Simulation summary

Pd4H3 in R-3m, #166 was studied in DFT-r2SCAN, where its magnetic moment equals 0.00 μ_B/atom.
HfTa3C4 in R-3m, #166 was studied in DFT-r2SCAN, where its magnetic moment equals 0.00 μ_B/atom.
Th6Pd5Au3 in R3, #146 was studied in DFT-PBE, where its magnetic moment equals 0.00 μ_B/atom.
YNiSb2 in P4/nmm, #129 was studied in r2SCAN+rVV10, where its magnetic moment equals 0.00 μ_B/atom.
Within DFT-r2SCAN, Na2BaWO5 in Imm2, #44 is found to have a magnetic moment of 0.00 μ_B/atom.
Within DFT-r2SCAN, LaN2 in I4/mmm, #139 is found to have a magnetic moment of 0.00 μ_B/atom.
Within DFT-r2SCAN, Ba7Ir12B12 in R-3m (remark: the magnetic order is undecided) is found to have a magnetic moment of 0.03 μ_B/atom.
La4Si3 in Cmcm, #63 was studied in DFT-r2SCAN, where its magnetic moment equals 0.00 μ_B/atom.
Within DFT-PBE, NbW2B4 in Immm, #71 is found to have a magnetic moment of 0.00 μ_B/atom.
CaGa3 in Cmcm was studied in r2SCAN+rVV10, where its magnetic moment equals 0.00 μ_B/atom.
CsRbI3 in Cmmm, #65 was studied in r2SCAN+rVV10, where its magnetic moment equals 0.00 μ_B/atom.
Within DFT-r2SCAN, NaSrLaF6 in P3 is found to have a magnetic moment of 0.00 μ_B/atom.